First-principles data

We ran optB88-vdW on VMo₃B₄ (space group P-1) (remark: doubtful: it includes the strain energy of another functional's geometry) and found that its energy relative to the Pm order is 5.493 meV/atom. When ordered RbKAgAs₀.₅P₀.₅ (space group P1) (ordered P1 structure with 50% unlike-atom pairs) is calculated with HSE06 (remark: doubtful: it includes the strain energy of another functional's geometry), the energy relative to the Pm order is 0.462 meV/atom. We ran HSE06+D3(BJ) on ordered HgSe₀.₇₅S₀.₂₅ (space group P-1) (remark: doubtful: it includes the strain energy of another functional's geometry) and found that its energy relative to the Pm order is -0.265 meV/atom. We ran SevenNet-0 (machine-learned potential) on ordered Ta₀.₅Nb₀.₅S₂ (space group Cm) (remark: doubtful: it includes the strain energy of another functional's geometry) and found that its energy relative to the Pm order is -0.489 meV/atom. We ran LAK on PdPtNi2Si4 (space group P1) (P1 order with 67% unlike pairs) (remark: doubtful: it includes the strain energy of another functional's geometry) and found that its energy relative to the Pm order is -2.366 meV/atom. When CsTlIn₂ICl₃ (space group Cm) is calculated with HISS (remark: doubtful: it includes the strain energy of another functional's geometry), the energy relative to the Pm order is -1.387 meV/atom. When In4TeS3 (space group P21) is calculated with B3LYP (remark: doubtful: it includes the strain energy of another functional's geometry), the energy relative to the Pm order is -5.158 meV/atom. When ordered Sr₀.₅Ca₁.₅Si₀.₅Ge₀.₅ (space group Pmc2₁) is calculated with PBEsol, the energy relative to the Pm order is 0.480 meV/atom. We ran r2SCAN+rVV10 on Zr₄Pt₂NiPd (space group P1) (ordered P1 structure with 67% unlike-atom pairs) (remark: doubtful: it includes the strain energy of another functional's geometry) and found that its energy relative to the Pm order is -2.177 meV/atom. When ordered MoS₀.₅Se₁.₅ (space group Cm) is calculated with rev-vdW-DF2, the energy relative to the Pm order is 17.60 meV/atom. We ran HSE12 on Ba2Pd2SeS3 (space group Ima2) (remark: doubtful: it includes the strain energy of another functional's geometry) and found that its energy relative to the Pm order is -1.545 meV/atom. When ordered In₀.₇₅Ga₀.₂₅Te₀.₂₅Se₀.₅S₀.₂₅ (space group Cm) (ordered Cm structure with 50% unlike-atom pairs) is calculated with HSE06+D3, the energy relative to the Pm order is 5.538 meV/atom. We ran SevenNet-l3i5 (machine-learned potential) on Co₂Cu₂In₂BiSb (space group P1) (ordered P1 structure with 67% unlike-atom pairs) and found that its energy relative to the Pm order is -4.139 meV/atom. We ran OFR2 on ZnInGaSnN₄ (space group Aem2) (ordered Cm structure with 100% unlike-atom pairs) (remark: doubtful: it includes the strain energy of another functional's geometry) and found that its energy relative to the Pm order is -39.59 meV/atom. When Sc3RhGaAl2SnGe (space group Ima2) is calculated with vdW-DF2 (remark: doubtful: it includes the strain energy of another functional's geometry), the energy relative to the Pm order is 1.470 meV/atom. We ran PET-OMat-S (machine-learned potential) on BaSrH2Br4 (space group P1) (P1 order with 58% unlike pairs) and found that its energy relative to the Pm order is 3.699 meV/atom. We ran optB88-vdW on NaLa₂TlSe₃S (space group P1) (remark: doubtful: it includes the strain energy of another functional's geometry) and found that its energy relative to the Pm order is 4.263 meV/atom. We ran PBEsol on RhNiSi₃Ge (space group P2₁/m) and found that its energy relative to the Pm order is -0.609 meV/atom. We ran HISS on Pb₃GeSe₄ (space group C2/m) (remark: doubtful: it includes the strain energy of another functional's geometry) and found that its energy relative to the Pm order is -5.916 meV/atom. We ran r2SCAN+D4 on ordered ZnS₀.₅Se₀.₅ (space group Pmn2₁) (remark: doubtful: it includes the strain energy of another functional's geometry) and found that its energy relative to the Pm order is -2.165 meV/atom. When In₄N₃P (space group Cm) is calculated with HSE06 (remark: doubtful: it includes the strain energy of another functional's geometry), the energy relative to the Pm order is -0.503 meV/atom. When ordered Ba₀.₅Sr₀.₂₅Ca₀.₂₅Se₀.₇₅S₀.₂₅ (space group C2/m) (ordered C2/m structure with 42% unlike-atom pairs) is calculated with HSE06, the energy relative to the Pm order is -0.039 meV/atom. We ran rSCAN on PdPt₃Si₄ (space group Cm) (remark: doubtful: it includes the strain energy of another functional's geometry) and found that its energy relative to the Pm order is 1.416 meV/atom.